DFT results

formula, case, theory, remark, result
"amorphous multicomponent oxide with In, Ga and Zn cations in a mole ratio of 2:2:1", "O atom (neighbours Ga at 1.92 Å (which has 5 O), Zn at 2.03 Å (5 O), In at 2.14 Å (6 O), In at 2.28 Å (6 O)), quenched, defect-free, sample ID 1, 1 eV broadening applied, energy calibrant: measured ZnO peak", r2SCAN with a full core hole, not checked against measurements; a learned potential made the glass, "O K-edge XANES peak height (absolute cross section, peak 1 of 3) 0.96 Mb; oxygen K-edge photoabsorption cross section at peak 2 of 3 0.62 Mb; maximum cross-section of the 3rd of 3 peaks in the O K-edge absorption spectrum 0.89 Mb"
amorphous InGaZnO4, "O atom (of a hydroxyl; neighbours Ga at 1.95 Å (which has 4 O), In at 2.31 Å (5 O), In at 2.37 Å (5 O); H at 0.983 Å; 0.98 Å from the defect) at interstitial H (charge +1; as a hydroxyl; nearest metals Ga at 2.4 Å, Ga at 2.6 Å, In at 2.7 Å, In at 2.8 Å and In at 2.8 Å), 1 eV broadening applied, energy calibrant: measured ZnO peak", LAK with a full core hole on r2SCAN geometries, not checked against measurements; a learned potential made the glass, "O K-edge XANES peak height (absolute cross section, peak 1 of 2) 1.32 Mb; oxygen K-edge photoabsorption cross section at peak 2 of 2 0.40 Mb"
"amorphous multicomponent oxide with In, Ga and Zn cations in a mole ratio of 2:1:1", "O atom (neighbours Ga at 1.91 Å (which has 4 O), Ga at 1.94 Å (4 O), Zn at 2.16 Å (4 O), In at 2.31 Å (5 O)), quenched, defect-free, sample ID 1, 1 eV broadening applied, energy calibrant: measured ZnO peak", r2SCAN with a full core hole, not checked against measurements; a learned potential made the glass, "O K-edge XANES peak height (absolute cross section, peak 1 of 3) 1.09 Mb; oxygen K-edge photoabsorption cross section at peak 2 of 3 0.85 Mb; maximum cross-section of the 3rd of 3 peaks in the O K-edge absorption spectrum 0.95 Mb"
"amorphous multicomponent oxide with In, Ga and Zn cations in a mole ratio of 5:1:3", "O atom (neighbours Ga at 1.84 Å (which has 4 O), In at 2.18 Å (6 O), In at 2.20 Å (6 O), Zn at 2.21 Å (4 O)), quenched, defect-free, sample ID 1, 1 eV broadening applied, energy calibrant: measured ZnO peak", r2SCAN with half a core hole, not checked against measurements; a learned potential made the glass, "O K-edge XANES peak height (absolute cross section, peak 1 of 2) 1.19 Mb; oxygen K-edge photoabsorption cross section at peak 2 of 2 0.93 Mb"
"amorphous multicomponent oxide with In, Ga and Zn cations in a mole ratio of 3:1:1", "O atom (neighbours Ga at 1.90 Å (which has 5 O), Zn at 1.91 Å (4 O), Zn at 2.12 Å (5 O), In at 2.16 Å (6 O)), quenched, defect-free, sample ID 1, 1 eV broadening applied, energy calibrant: measured ZnO peak", r2SCAN with a full core hole, not checked against measurements; a learned potential made the glass, "O K-edge XANES peak height (absolute cross section, peak 1 of 2) 1.34 Mb; oxygen K-edge photoabsorption cross section at peak 2 of 2 0.62 Mb"
"amorphous multicomponent oxide with In, Ga and Zn cations in a mole ratio of 1:2:1", "O atom (neighbours Ga at 1.84 Å (which has 5 O), Ga at 1.85 Å (4 O), Zn at 2.16 Å (5 O), Zn at 2.44 Å (5 O)), quenched, defect-free, sample ID 1, 1 eV broadening applied, energy calibrant: measured ZnO peak", r2SCAN with half a core hole, not checked against measurements; a learned potential made the glass, peak photoabsorption cross section in the single-peaked O K-edge spectrum 1.26 Mb
"amorphous multicomponent oxide with In, Ga and Zn cations in a mole ratio of 10:1:1", "O atom (neighbours In at 2.04 Å (which has 5 O), In at 2.08 Å (6 O), In at 2.09 Å (5 O)), quenched, defect-free, sample ID 4, 1 eV broadening applied, energy calibrant: measured ZnO peak", LAK with a full core hole on r2SCAN geometries, not checked against measurements; a learned potential made the glass, "O K-edge XANES peak height (absolute cross section, peak 1 of 4) 0.87 Mb; oxygen K-edge photoabsorption cross section at peak 2 of 4 0.68 Mb; maximum cross-section of the 3rd of 4 peaks in the O K-edge absorption spectrum 0.65 Mb; photoabsorption cross-section σ at O K-edge peak 4 of 4 0.43 Mb"
amorphous Ga2O3, "O atom (of a hydroxyl; neighbours Ga at 1.85 Å (which has 4 O), Ga at 1.94 Å (5 O); H at 1.008 Å; 1.01 Å from the defect) at interstitial H (charge +1; as a hydroxyl; nearest metals Ga at 2.2 Å, Ga at 2.3 Å, Ga at 2.6 Å, Ga at 2.9 Å and Ga at 2.9 Å), 1 eV broadening applied, energy calibrant: measured ZnO peak", LAK with a full core hole on r2SCAN geometries, not checked against measurements; a learned potential made the glass; includes a lasting rearrangement of the glass, peak photoabsorption cross section in the single-peaked O K-edge spectrum 1.36 Mb
amorphous In-Ga-O with In:Ga = 3:1, "O atom (neighbours In at 2.13 Å (which has 5 O), In at 2.16 Å (6 O), In at 2.22 Å (5 O), In at 2.31 Å (6 O)), quenched, defect-free, sample ID 3, 1 eV broadening applied, energy calibrant: measured ZnO peak", LAK with a full core hole on r2SCAN geometries, not checked against measurements; a learned potential made the glass, "O K-edge XANES peak height (absolute cross section, peak 1 of 3) 1.47 Mb; oxygen K-edge photoabsorption cross section at peak 2 of 3 0.63 Mb; maximum cross-section of the 3rd of 3 peaks in the O K-edge absorption spectrum 0.38 Mb"
"amorphous multicomponent oxide with In, Ga and Zn cations in a mole ratio of 4:2:3", "O atom (neighbours Zn at 2.04 Å (which has 4 O), In at 2.16 Å (5 O), In at 2.25 Å (5 O), In at 2.27 Å (6 O); 2.88 Å from the defect) at an O vacancy (charge 0; the missing O was bonded to 2 In and 2 Ga; nearest metals Ga at 1.5 Å, Ga at 1.9 Å, In at 2.4 Å, In at 2.5 Å and Zn at 3.5 Å), 1 eV broadening applied, energy calibrant: measured ZnO peak", r2SCAN with a full core hole, not checked against measurements; a learned potential made the glass; it may ionize in a larger cell, "O K-edge XANES peak height (absolute cross section, peak 1 of 2) 1.20 Mb; oxygen K-edge photoabsorption cross section at peak 2 of 2 0.64 Mb"
amorphous In-Ga-O with In:Ga = 1:1, "O atom (neighbours Ga at 1.81 Å (which has 4 O), In at 2.06 Å (6 O), In at 2.30 Å (6 O); 2.9 Å from the defect) at an O vacancy (charge 0; the missing O was bonded to 1 In and 2 Ga; nearest metals Ga at 1.6 Å, In at 2.2 Å, Ga at 3.1 Å, Ga at 3.7 Å and In at 3.8 Å), 1 eV broadening applied, energy calibrant: measured ZnO peak", r2SCAN with a full core hole, not checked against measurements; a learned potential made the glass, "O K-edge XANES peak height (absolute cross section, peak 1 of 3) 1.31 Mb; oxygen K-edge photoabsorption cross section at peak 2 of 3 0.87 Mb; maximum cross-section of the 3rd of 3 peaks in the O K-edge absorption spectrum 0.42 Mb"
"amorphous multicomponent oxide with In, Ga and Zn cations in a mole ratio of 1:3:6", "O atom (neighbours Ga at 1.86 Å (which has 4 O), Zn at 1.95 Å (4 O), In at 2.15 Å (5 O)), quenched, defect-free, sample ID 1, 1 eV broadening applied, energy calibrant: measured ZnO peak", r2SCAN with a full core hole, not checked against measurements; a learned potential made the glass, "O K-edge XANES peak height (absolute cross section, peak 1 of 3) 0.90 Mb; oxygen K-edge photoabsorption cross section at peak 2 of 3 0.88 Mb; maximum cross-section of the 3rd of 3 peaks in the O K-edge absorption spectrum 0.51 Mb"
"amorphous multicomponent oxide with In, Ga and Zn cations in a mole ratio of 1:1:4", "O atom (neighbours Zn at 1.95 Å (which has 4 O), Zn at 2.09 Å (4 O), Zn at 2.12 Å (5 O), In at 2.13 Å (5 O)), quenched, defect-free, sample ID 1, 1 eV broadening applied, energy calibrant: measured ZnO peak", r2SCAN with a full core hole, not checked against measurements; a learned potential made the glass, "O K-edge XANES peak height (absolute cross section, peak 1 of 2) 1.17 Mb; oxygen K-edge photoabsorption cross section at peak 2 of 2 0.35 Mb"
amorphous In-Zn-O with In:Zn = 1:1, "O atom (neighbours Zn at 2.05 Å (which has 4 O), In at 2.13 Å (5 O), In at 2.13 Å (5 O), In at 2.14 Å (6 O); 2.67 Å from the defect) at an O vacancy (charge 0; the missing O was bonded to 3 In and 1 Zn; nearest metals Zn at 1.9 Å, In at 2.1 Å, In at 2.2 Å, In at 2.7 Å and Zn at 3.3 Å), 1 eV broadening applied, energy calibrant: measured ZnO peak", LAK with a full core hole on r2SCAN geometries, not checked against measurements; a learned potential made the glass; the structure isn't a minimum in HSE06; it may ionize in a larger cell, "O K-edge XANES peak height (absolute cross section, peak 1 of 2) 0.99 Mb; oxygen K-edge photoabsorption cross section at peak 2 of 2 0.33 Mb"
"amorphous multicomponent oxide with In, Ga and Zn cations in a mole ratio of 4:1:1", "O atom (neighbours Ga at 2.05 Å (which has 5 O), In at 2.11 Å (5 O), In at 2.24 Å (6 O), In at 2.29 Å (6 O)), quenched, defect-free, sample ID 1, 1 eV broadening applied, energy calibrant: measured ZnO peak", r2SCAN with a full core hole, not checked against measurements; a learned potential made the glass, "O K-edge XANES peak height (absolute cross section, peak 1 of 2) 1.16 Mb; oxygen K-edge photoabsorption cross section at peak 2 of 2 0.77 Mb"
amorphous In-Ga-Zn oxide (In:Ga:Zn = 1:1:2), "O atom (neighbours Zn at 1.84 Å (which has 3 O), Zn at 1.95 Å (4 O), Zn at 2.16 Å (5 O), In at 2.21 Å (6 O)), defect-free, quenched sample 1, 1 eV broadening, energy scale calibrated to ZnO's measured peak", r2SCAN with half a core hole, not checked against measurements; a learned potential made the glass, "O K-edge XANES peak height (absolute cross section, peak 1 of 4) 0.90 Mb; oxygen K-edge photoabsorption cross section at peak 2 of 4 0.95 Mb; maximum cross-section of the 3rd of 4 peaks in the O K-edge absorption spectrum 0.94 Mb; photoabsorption cross-section σ at O K-edge peak 4 of 4 0.51 Mb"
amorphous In2O3, "O atom (neighbours In at 2.17 Å (which has 5 O), In at 2.22 Å (5 O), In at 2.28 Å (4 O), In at 2.32 Å (6 O); 3.64 Å from the defect) at an O vacancy (charge 0; the missing O was bonded to 3 In; nearest metals In at 1.5 Å, In at 1.8 Å, In at 3.0 Å, In at 3.6 Å and In at 3.7 Å), 1 eV broadening, energy scale calibrated to ZnO's measured peak", r2SCAN with half a core hole, not checked against measurements; a learned potential made the glass, "O K-edge XANES peak height (absolute cross section, peak 1 of 2) 1.25 Mb; oxygen K-edge photoabsorption cross section at peak 2 of 2 1.04 Mb"
"amorphous multicomponent oxide with In, Ga and Zn cations in a mole ratio of 2:1:2", "O atom (neighbours Ga at 1.97 Å (which has 3 O), Zn at 2.01 Å (4 O), In at 2.15 Å (4 O), In at 2.32 Å (6 O); 2.5 Å from the defect) at an O vacancy (charge 0; the missing O was bonded to 1 In, 1 Ga and 1 Zn; nearest metals Ga at 1.5 Å, Zn at 1.6 Å, In at 2.2 Å, Zn at 3.3 Å and Zn at 3.4 Å), 1 eV broadening applied, energy calibrant: measured ZnO peak", LAK with a full core hole on r2SCAN geometries, not checked against measurements; a learned potential made the glass, "O K-edge XANES peak height (absolute cross section, peak 1 of 3) 0.36 Mb; oxygen K-edge photoabsorption cross section at peak 2 of 3 1.01 Mb; maximum cross-section of the 3rd of 3 peaks in the O K-edge absorption spectrum 0.90 Mb"
"amorphous multicomponent oxide with In, Ga and Zn cations in a mole ratio of 5:1:6", "O atom (neighbours Zn at 1.98 Å (which has 4 O), In at 2.03 Å (4 O), In at 2.31 Å (7 O), In at 2.35 Å (6 O)), quenched, defect-free, sample ID 2, 1 eV broadening applied, energy calibrant: measured ZnO peak", r2SCAN with half a core hole, not checked against measurements; a learned potential made the glass, "O K-edge XANES peak height (absolute cross section, peak 1 of 4) 0.99 Mb; oxygen K-edge photoabsorption cross section at peak 2 of 4 0.84 Mb; maximum cross-section of the 3rd of 4 peaks in the O K-edge absorption spectrum 0.62 Mb; photoabsorption cross-section σ at O K-edge peak 4 of 4 0.47 Mb"